Simulation summary

Compound	Space group	System	Theory	Remark	Result
Zr2CSe	#166	neutral N interstitial defect, 28-atom supercell, referenced to the pure elements	GGA-PBE	doubtful: it includes the strain energy of another functional's geometry	ΔE_f 1.10 eV
InGa2Al2As5	#44	neutral In antisite on the As site (next to 2 Ga and 2 In), calculated in a cell of 30 atoms	revTPSS	-	calculated largest E_g near the Fermi energy 0.255 eV; calculated electronic gap between occupied and empty levels 0.000 eV
GeSi9	R3m	neutral Si vacancy (site 4 of 9), 30-atom cell, Si-rich	PET-OMAD-S (machine-learned potential)	doubtful: this method may have relaxed the cell to another structure than the given one	ΔE_f 3.20 eV
CsTlP2S6	#44	(100) slab, 14.2 Å thick	GGA-PBE	doubtful: it includes the strain energy of another functional's geometry	surface energy σ 0.09 J m-2
TaNbW2Se3S5	#6	-	PBE+D3(BJ)	-	volume per atom 19.0 Å³ per atom
Sc3CdAg2Sn3	Amm2	-	GGA-PBE	-	volume per atom 22.5 Å³ per atom
In2Al3As5	#160	Al-site Ge (site 3 of 3), 11.1% Ge-doped	RPBE	-	calculated electronic gap between occupied and empty levels 0.000 eV
ScInSiGeO7	P1	-	GGA-PBEsol	doubtful: the cell and its end members may not have kept one structure	mixing energy relative to ScInSi2O7 and ScInGe2O7 in the C2 structure 4.738 meV/atom